Simulation summary

Crystal & Space group & Case & Functional & Remark & Highest-frequency Γ mode without LO–TO splitting [cm^-1] \\
\hline
ordered Cd₀.₇₅Zn₀.₂₅Te & Amm2 & - & HSE06 & without LO-TO splitting & 159 \\
In3Al3Sb2As4 & P3m1 & -2% biaxial strain in the (11-20) plane & HSE06 & without LO-TO splitting & 384 \\
Au₃SbSeTe₃ & R3m & - & optB88-vdW & without LO-TO splitting & 140 \\
Mo2PtNi & Pmm2 & - & EAM (force field) & without LO-TO splitting & 200 \\
NiAlGe & F-43m & - & PBEsol & without LO-TO splitting & 294 \\
MgCs₂I₄ & I4/mmm & - & r²SCAN & without LO-TO splitting & 175 \\
MnSTe & F-43m & - & HISS & without LO-TO splitting & 519 \\
thortveitite-type scandium pyrosilicate & - & (001) in-plane biaxial strain of +1.2% & PBEsol & without LO-TO splitting & 1114 \\
Au3Li & P4/mmm & on the lattice of Au3Zn & BEEF-vdW & without LO-TO splitting & 419 \\
AgTa₂Cl₁₂ & P-1 & - & r²SCAN+D3(BJ) & without LO-TO splitting & 409 \\
LaRhSi3 & I4mm & - & HSE06 & without LO-TO splitting & 369 \\
ordered Mg₀.₂₅Hg₀.₅Zn₀.₂₅S & I-42m & - & PBEsol0+SOC & without LO-TO splitting & 343 \\